Computed values

| Crystal | Space group | System | Theory | Cell length a [Å] | Cell parameter along the b axis [Å] | Unit-cell edge length c [Å] | avg. dopant–NN distance (4 neighbors) [Å] | ΔV_atom/V_atom [%] |
|---|---|---|---|---|---|---|---|---|
| CdZn2O3 | Pm | Fe substituting for Zn (site 2 of 4), 1 in 8 | DFT-r2SCAN | 5.795 | 3.326 | 8.221 | 1.939 | 0.561 |
| CdZn2S2Se | Cm | Hg substituting for Cd (next to 4 S), 1 in 6 | DFT-r2SCAN | 6.895 | 3.981 | 19.82 | 2.535 | 0.119 |